Simulation summary

When SrMgCu2 (R3m) is calculated with PBEsol, the density of states within about 0.2 eV of the Fermi energy is 0.482 states/eV per atom, the mean Fermi speed is 5.960 10⁵ m/s, the G_Hill is 18.20 GPa, the Hill-averaged Young's modulus is 47.32 GPa, the single-crystal elastic constant C11 is 86.32 GPa and the single-crystal elastic constant C12 is 38.88 GPa.

We ran optB88-vdW on Mg3PdAl3Ge2 (P-62m) and found that its density of states within about 0.2 eV of the Fermi energy is 0.195 states/eV per atom.

When Ta3W2Ti (Cmm2) is calculated with HSE06, the density of states within about 0.2 eV of the Fermi energy is 0.835 states/eV per atom.

We ran LDA on orthorhombic ReBaN₃ (Cmcm) (on the lattice of BaMnN3) and found that its density of states within about 0.2 eV of the Fermi energy is 0.278 states/eV per atom.

We ran GAM on monoclinic Hf₅Se (C2/m) and found that its density of states within about 0.2 eV of the Fermi energy is 1.107 states/eV per atom.

We ran HSE06 on tetragonal AgZr₄Mg (P4/mmm) (on the lattice of MgZr4Cu) and found that its density of states within about 0.2 eV of the Fermi energy is 0.532 states/eV per atom.

We ran r²SCAN on W2Ta3 (C2/m) and found that its density of states within about 0.2 eV of the Fermi energy is 0.815 states/eV per atom.

We ran optB88-vdW on AuIn2 (Fm-3m) (+0.75% uniaxial strain along [110]) and found that its density of states within about 0.2 eV of the Fermi energy is 0.350 states/eV per atom, its mean Fermi speed is 11.94 10⁵ m/s, its strain-induced change in total energy is 0.212 meV atom⁻¹ and its tension-positive uniaxial stress is 0.359 GPa.

We ran LDA on rhombohedral LiCO₃ (R-3c) and found that its density of states within about 0.2 eV of the Fermi energy is 0.542 states/eV per atom.

We ran HSE06 on omega-Fe and found that its density of states within about 0.2 eV of the Fermi energy is 0.418 states/eV per atom, its DOS spin polarization near E_F is -47.31 % and its max. atomic spin moment m_s is 3.272 μ_B. In experiments on Fe (γ (fcc)), the ordered moment is 0.7 μB (for Fe, precipitates in fcc copper, 1.5-4.6 K, neutron diffraction).

When hexagonal Ag₃Au (P-6m2) is calculated with rSCAN, the density of states within about 0.2 eV of the Fermi energy is 0.279 states/eV per atom and the mean Fermi speed is 13.19 10⁵ m/s.

When trigonal PbCoRuO₆ (P312) (at 6 GPa) is calculated with PBEsol, the density of states within about 0.2 eV of the Fermi energy is 0.446 states/eV per atom, the DOS spin polarization near E_F is 29.36 % and the max. atomic spin moment m_s is 0.529 μ_B.

When Co2PtAl3 (P4/mmm) is calculated with PBEsol+SOC, the density of states within about 0.2 eV of the Fermi energy is 0.337 states/eV per atom.

When hexagonal ScSe (P6₃/mmc) (on the lattice of ScTe) is calculated with PBEsol, the density of states within about 0.2 eV of the Fermi energy is 0.887 states/eV per atom and the mean Fermi speed is 2.920 10⁵ m/s.

We ran HSE06 on tetragonal NiYSi (P4/nmm) and found that its density of states within about 0.2 eV of the Fermi energy is 0.550 states/eV per atom, its G_Hill is 54.35 GPa, its Hill-averaged Young's modulus is 138.6 GPa, its single-crystal elastic constant C11 is 188.3 GPa, its single-crystal elastic constant C12 is 56.56 GPa and its single-crystal elastic constant C13 is 72.28 GPa.

When tetragonal Ru₂YGeSi (I4mm) is calculated with HSE12+SOC (remark: doubtful: the average over energy may be far from the value at the Fermi level itself, and can even change the other way), the density of states within about 0.2 eV of the Fermi energy is 0.322 states/eV per atom.